HfO2, oxygen recoil atom, monoclinic baddeleyite structure, axes a < b < c, β = 99°, bonded to 4 Hf, 192-atom cell at 0 K, kicked about 3° off [001], 50° from pointing at a bonded neighbour, on a line that passes 0.2 Å from the O atom 2.6 Å ahead, one trajectory after a recoil of 20.6 eV / r2SCAN molecular dynamics (remark: may be off, as a trajectory didn't conserve energy well) / time of the highest potential energy 99.7 fs / distance of the struck atom from its site (at the highest potential energy) 2.36 Å / closest Hf-Hf approach in the cell 2.87 Å / closest Hf-O approach in the cell 1.70 Å / closest O-O approach in the cell 1.31 Å
cubic MgO (#225), magnesium recoil atom, bonded to 6 O, 184-atom cell at 0 K, kicked about 3° off [111], 52° from pointing at a bonded neighbour, on a line that passes 0.2 Å from the O atom 3.6 Å ahead, one trajectory after a recoil of 67.5 eV / r2SCAN molecular dynamics / time of the highest potential energy 49.2 fs / distance of the struck atom from its site (at the highest potential energy) 3.12 Å / closest Mg-Mg approach in the cell 1.72 Å / closest Mg-O approach in the cell 1.09 Å / closest O-O approach in the cell 1.19 Å
Si (Fd-3m), recoiling Si atom, bonded to 4 Si, 144-atom cell at 0 K, kicked about 3° off [-1-1-1], 69° from pointing at a bonded neighbour, on a line that passes 2.0 Å from the Si atom 4.0 Å ahead, one trajectory after a recoil of 10.9 eV / r2SCAN molecular dynamics / time of the highest potential energy 90.0 fs / distance of the struck atom from its site (at the highest potential energy) 4.07 Å / closest Si-Si approach in the cell 2.21 Å
SiGe (F-43m), recoiling Ge atom, bonded to 4 Si, 144-atom cell at 0 K, kicked along [0.75 0.4 1], 54° from pointing at a bonded neighbour, on a line that passes 1.3 Å from the Ge atom 3.7 Å ahead, one trajectory after a recoil of 24.8 eV / r2SCAN molecular dynamics / time of the highest potential energy 120.8 fs / distance of the struck atom from its site (at the highest potential energy) 5.81 Å / closest Ge-Ge approach in the cell 1.97 Å / closest Ge-Si approach in the cell 1.91 Å / closest Si-Si approach in the cell 2.13 Å
Si3N4, recoiling Si atom, β-Si3N4 structure, bonded to 4 N, 182-atom cell at 0 K, kicked about 3° off [10-10], 51° from pointing at a bonded neighbour, on a line that passes 1.1 Å from the Si atom 2.8 Å ahead, one trajectory after a recoil of 35.7 eV / r2SCAN molecular dynamics / time of the highest potential energy 57.4 fs / distance of the struck atom from its site (at the highest potential energy) 3.25 Å / closest N-N approach in the cell 2.18 Å / closest N-Si approach in the cell 1.41 Å / closest Si-Si approach in the cell 1.73 Å
Al2O3, aluminum recoil atom, corundum structure, bonded to 6 O, 190-atom cell at 0 K, kicked about 3° off [10-10], 37° from pointing at a bonded neighbour, on a line that passes 0.6 Å from the Al atom 2.7 Å ahead, one trajectory after a recoil of 88.7 eV / r2SCAN molecular dynamics / time of the highest potential energy 55.1 fs / distance of the struck atom from its site (at the highest potential energy) 2.99 Å / closest Al-Al approach in the cell 1.17 Å / closest Al-O approach in the cell 1.19 Å / closest O-O approach in the cell 1.68 Å
hexagonal AlN (#186), nitrogen recoil atom, wurtzite structure, bonded to 4 Al, 192-atom cell at 0 K, kicked along [-0.79 -0.21 1 -0.34], 40° from pointing at a bonded neighbour, on a line that passes 1.2 Å from the Al atom 1.5 Å ahead, one trajectory after a recoil of 29.7 eV / r2SCAN molecular dynamics / time of the highest potential energy 58.2 fs / distance of the struck atom from its site (at the highest potential energy) 3.38 Å / closest Al-Al approach in the cell 2.39 Å / closest Al-N approach in the cell 1.34 Å / closest N-N approach in the cell 1.23 Å